Computed values

1. methylated amorphous SiO2 (a model of SiOCH), with 2.8 Si-CH3 and 1.4 OH per nm², carrying the product of O-H* + Ru(dmbd)(CO)3 → O-Ru(CO)3(dmbd·H)*, H2 adsorbed, 1.45 nm² cell: r²SCAN+rVV10 (remark: one patch of a glass that a learned potential made; the slab may have a lower form) d_min(H_molecule–O_surface) 2.68 angstrom, Bader net charge of the adsorbate 0.00 e